Calculated properties

With optB88-vdW//r2SCAN+rVV10, we obtain for the reaction [CHO2]* + Ru(EtCp)2 → EtCp* + [CHO2]Ru(EtCp) (Ru(EtCp)2 = bis(ethylcyclopentadienyl)ruthenium) at a full inhibitor layer of HCOOH (bound by HCOOH + OH* → CHO2* + H2O; 4.1 per nm²) on a-SiO2 (4.1 OH/nm²) (lateral cell area: 1.45 nm²) (remark: not checked against measurements; from a constrained structure, not a true saddle; one patch of a glass that a learned potential made; the slab has a lower form) a TS energy relative to separated reactants of 2.11 eV and an activation energy Ea referenced to the adsorbed state of 3.17 eV.